CrVO4-type InPO4 [Cmcm], neutral O vacancy, O-rich by HSE -> formation energy 4.2 eV
N₂TaY [R-3m], V_N× defect, nitrogen chemical potential at its upper limit by r²SCAN -> formation energy 3.5 eV
CdCsLaSe₃ [Cmcm], V_Se× defect, selenium chemical potential at its upper limit by r2SCAN+rVV10 -> formation energy 3.1 eV
CaAlO(BO3) [Ccc2], neutral Ca vacancy, Ca-rich by r²SCAN -> formation energy 11.3 eV
Ge₂MnSe₄ [Cc], V_Ge× defect, germanium chemical potential at its upper limit by r²SCAN -> formation energy 1.6 eV
As₂Ca₂Cd [Cmc2₁], V_Cd× defect, cadmium chemical potential at its upper limit by r²SCAN -> formation energy 2.2 eV
Bi₄CaO₉ [P2/c], V_Bi× defect, bismuth chemical potential at its upper limit by r²SCAN -> formation energy 5.9 eV
MgO₅Zn₄ [P3m1], V_O× defect, oxygen chemical potential at its upper limit by r²SCAN -> formation energy 4.1 eV
C₄Nb₄Sc [C2/m], V_C× defect, carbon chemical potential at its upper limit by r²SCAN -> formation energy 1.9 eV
L21 Au₂InZr, V_Zr× defect, zirconium chemical potential at its upper limit by GGA-PBEsol -> formation energy 1.6 eV
Ca4Al2N [I41/amd], neutral N vacancy, N-rich by r²SCAN -> formation energy 3.2 eV
double perovskite Ba₂CaIrO₆, V_O× defect, oxygen chemical potential at its upper limit by r²SCAN -> formation energy 3.3 eV
SeSi₂ [Pmmn], V_Se× defect, selenium chemical potential at its upper limit by r²SCAN -> formation energy 2.3 eV
Ru3Ge7 [Im-3m], neutral Ru vacancy, Ru-rich by r²SCAN -> formation energy 1.6 eV
Au₃KMg₂ [Cmcm], V_Mg× defect, magnesium chemical potential at its upper limit by r²SCAN -> formation energy 1.7 eV
M-type GdTaO4 [C2/c], neutral Ta vacancy, Ta-rich by r²SCAN -> formation energy 14.4 eV
L21 Au₂InSc, V_In× defect, indium chemical potential at its upper limit by r²SCAN -> formation energy 1.3 eV
HfN₆Ti₄ [Cmcm], V_N× defect, nitrogen chemical potential at its upper limit by r²SCAN -> formation energy 2.7 eV
MgRuSb [P4/nmm], V_Ru× defect, ruthenium chemical potential at its upper limit by r2SCAN+rVV10 -> formation energy 0.7 eV
Ag₄Ca₃Sr [Pmm2], V_Ca× defect, calcium chemical potential at its upper limit by r²SCAN -> formation energy 1.9 eV
Ba₂Se₄Si [P2₁/m], V_Se× defect, selenium chemical potential at its upper limit by r2SCAN+rVV10 -> formation energy 2.6 eV
GeS₅Sc₆ [C2/m], V_S× defect, sulfur chemical potential at its upper limit by r²SCAN -> formation energy 4.4 eV
AsCuGeTe [Pmn2₁], V_Cu× defect, copper chemical potential at its upper limit by r2SCAN+rVV10 -> formation energy 0.2 eV
Al₃Gd₂Pd [P2₁/m], V_Pd× defect, palladium chemical potential at its upper limit by r²SCAN -> formation energy 2.7 eV
LiV2O4 [Fd-3m], neutral O vacancy, O-rich by r²SCAN -> formation energy 4.8 eV
HfLi₂N₂ [P-3m1], V_N× defect, nitrogen chemical potential at its upper limit by r²SCAN -> formation energy 4.8 eV
Ba₂CuO₆W [I4/mmm], V_O× defect, oxygen chemical potential at its upper limit by r²SCAN -> formation energy 3.2 eV
Cd₄Se₃Te [I-42m], V_Cd× defect, cadmium chemical potential at its upper limit by r2SCAN+rVV10 -> formation energy 3.3 eV
Al₉Co₂Sr [P6/mmm], V_Co× defect, cobalt chemical potential at its upper limit by r²SCAN -> formation energy 2.2 eV
AgCuHgSe₄Si [Pc], V_Se× defect, selenium chemical potential at its upper limit by r2SCAN+rVV10 -> formation energy 1.8 eV
C₂TiV [R-3m], v_C× defect, carbon chemical potential at its upper limit by r²SCAN -> formation energy -0.1 eV
C₂SiV₄ [Cmcm], v_C× defect, carbon chemical potential at its upper limit by r²SCAN -> formation energy 1.8 eV